Simulation summary

AgSb2Se4 [C2/m] | r2SCAN+rVV10 | average volume per atom: 25.7 Å3/atom
In2Pd3Y [Pnma] | DFT (r2SCAN) | average volume per atom: 19.1 Å3/atom
Co4N [Pm-3m] | DFT (r2SCAN) | mass density: 8.16 g/cm3
Rb3Ba2RhO6 [C2/m] | DFT (r2SCAN) | mean atoms-in-molecules (AIM) charge on Rb: 0.81 e | mean atoms-in-molecules (AIM) charge on Ba: 1.52 e | mean atoms-in-molecules (AIM) charge on Rh: 1.74 e | mean atoms-in-molecules (AIM) charge on O: -1.20 e
CdCsI6U [P312] | hybrid DFT (HSE06) | size of the largest magnetic moment inside any uranium atomic sphere: 2.86 Bohr magnetons
Ba3STe2 [P-3m1] | r2SCAN+rVV10 | me* in the ab plane: 0.40 mₑ | electron m* (∥ c): 0.42 mₑ
Mg2HfNbN4 [P2/m] | DFT (r2SCAN) | optical absorption per unit volume of a small spherical particle in water between 400 and 700 nm: 3.0 μm²/μm³ | optical absorption per unit volume of a small spherical particle in water between 700 and 1350 nm: 20 μm²/μm³
HfTi3 [Cmcm] | DFT (r2SCAN) | stiffness coefficient c11: 187 GPa | stiffness coefficient c12: 81.8 GPa | stiffness coefficient c13: 73.8 GPa | stiffness coefficient c22: 185 GPa | stiffness coefficient c23: 71.9 GPa | stiffness coefficient c33: 195 GPa
Nb2Co2Ir [P4/mbm] | DFT (r2SCAN) | largest on-site spin moment (sphere-integrated): 1.10 Bohr magnetons | avg. spin splitting (VBM − 1 eV to VBM): 0.068 eV | average spin splitting within 1 eV above the conduction band minimum: 0.058 eV | maximal spin polarization P of the charge current: 17 % | relative energy of the lowest-lying non-altermagnetic spin structure (lowest altermagnet taken as zero): 21 meV per magnetic atom
CaFe4Ge6 [I-42m] | DFT (r2SCAN) | ρλ along the worst axis: 115 ×10⁻¹⁶ Ω m²
CaMoO8P2 [C2/m] | r2SCAN+U shifted to the HSE06 gap | n (E ∥ b, λ = 589 nm): 1.83 | n at 589 nm along the indicatrix axis 13° from the crystallographic c axis: 1.85 | refractive index at 589 nm for light polarized at 15° to a: 2.02
ScMgZrRu [P4mm] | DFT (r2SCAN) | mean atoms-in-molecules (AIM) charge on Sc: 1.35 e | mean atoms-in-molecules (AIM) charge on Mg: 0.83 e | mean atoms-in-molecules (AIM) charge on Zr: 0.15 e | mean atoms-in-molecules (AIM) charge on Ru: -2.33 e
NbRu5Ta4 [P4/mmm] | DFT (r2SCAN) | mean Bader atomic volume of tantalum: 13.2 Å^3 | mean Bader atomic volume of niobium: 14.8 Å^3 | mean Bader atomic volume of ruthenium: 18.1 Å^3
Al4Rh3Ru [Pmmm] | DFT (r2SCAN) | free-carrier plasma frequency: 4.84 eV | rms electron group velocity at EF: 8.41 ×10⁵ m/s | ρ·λ: 18.7 ×10⁻¹⁶ Ω m² | lowest plasma frequency ωp: 4.73 eV | Drude plasma energy (maximum over directions): 5.04 eV | product of resistivity and electron mean free path along the most favourable axis: 17.4 ×10⁻¹⁶ Ω m²
TlOsHCl6 [Cm] | r2SCAN+rVV10 | computed minimum direct band gap: 0.56 eV | computed E_gap with SO coupling: 0.40 eV
LaAu5In [I-4m2] | DFT (r2SCAN) | optical absorption per unit volume of a small spherical particle in water between 400 and 700 nm: 18 μm²/μm³ | optical absorption per unit volume of a small spherical particle in water between 700 and 1350 nm: 5.4 μm²/μm³
PtSeY2 [R-3m] | DFT (r2SCAN) | hyperbolic bandwidth: 0.00 eV | average imaginary part of the interband relative permittivity (800–2500 nm): 19
Ba2Ni3Si5 [Ibam] | DFT (r2SCAN) | shortest Ni–Si bond length: 2.28 Å | shortest Ba–Si bond length: 3.29 Å
AuHfPd [I4mm] | DFT (r2SCAN) | formation energy from the elements: -0.81 eV/atom
AlPtYb [Pnma] | DFT (r2SCAN) | imaginary dielectric function ε2 (interband only) at 0.5 eV: 77 | imaginary dielectric function ε2 (interband only) at 0.75 eV: 71 | imaginary dielectric function ε2 (interband only) at 1 eV: 44 | imaginary dielectric function ε2 (interband only) at 1.25 eV: 29 | imaginary dielectric function ε2 (interband only) at 1.5 eV: 23 | imaginary dielectric function ε2 (interband only) at 2 eV: 14
AlBiO3 [R-3] | hybrid DFT (HSE06) | computed minimum direct band gap: 4.50 eV | computed E_gap with SO coupling: 3.96 eV | computed smallest direct gap including spin–orbit coupling (SOC): 4.40 eV
Hf2Si [P63/mmc] | DFT (r2SCAN) | Fermi-level DOS including spin-orbit effects: 0.29 per eV per atom | SOC-corrected cohesive energy: 6.05 eV/atom
AgInGeSe4 [I-4] | GW (G₀W₀@r2SCAN) | computed minimum direct band gap: 2.01 eV | spectral weight of the quasiparticle peak at the VBM: 0.76 | quasiparticle weight at the conduction band minimum: 0.79 | computed E_gap with SO coupling: 1.93 eV | computed smallest direct gap including spin–orbit coupling (SOC): 1.93 eV [experiment: AgInGeSe4 (tetragonal): band gap = 1.58 eV]
CaCu2Ga5 [Immm] | DFT (r2SCAN) | reflectance (λ = 450 nm): 70 % | reflectance (λ = 550 nm): 72 % | reflectance (λ = 633 nm): 69 % | reflectance (λ = 650 nm): 68 %